Simulation summary

We ran DFT-LDA on Li2C3 in C2/m and found that its formation energy is 0.35 eV/atom.
When Sr2NbRuO6 in P4/mbm is calculated with RPBE (remark: doubtful: it includes the strain energy of another functional's geometry), the formation energy is -2.19 eV/atom.
When Ba2Hf2N3H3 in P-4m2 is calculated with PET-MAD-S 1.6 (machine-learned potential), the formation energy is -1.11 eV/atom.
We ran SevenNet-0 (machine-learned potential) on ordered Ge2.5Sn0.5N4 in F-43m and found that its formation energy is 0.04 eV/atom.
When Pd5NiSi3 in Amm2 is calculated with DFT (PBEsol), the formation energy is -0.69 eV/atom.
We ran DFT (PBE) on VMoCo2Si2 in P-4m2 and found that its formation energy is -0.37 eV/atom.
We ran DFT (PBEsol) on MoCo2 in Fd-3m and found that its formation energy is -0.01 eV/atom.
When MgIrP2 in R3m is calculated with DFT (PBE), the formation energy is -0.19 eV/atom.